DFT results

According to r2SCAN meta-GGA, the (010) surface plane of monoclinic LiSr₂Fe₂N₃ (lithium strontium iron nitride) (C2/c) (terminated by 2 Sr over N) has a γ_surf of 1.15 J/m².
According to r2SCAN+rVV10, the (111) surface of C9H9ClCuN5 (P-1) (ending in H over CHCl, from the bulk band edges) has an electron affinity of 3.25 eV.
According to r2SCAN+rVV10 with HSE06 band edges, vanadium replacing In in orthorhombic InSbS₃ (Pnma) has a PL band width W(300 K) for electron capture by the +1 state of 0.38 eV.
At the r2SCAN meta-GGA level, the (101̄1) surface plane of hexagonal BaSi₂ (barium silicide) (P6/mmm) (terminated by Si over Ba) shows a direction-averaged surface stress (tensile positive) of 1.2 N/m.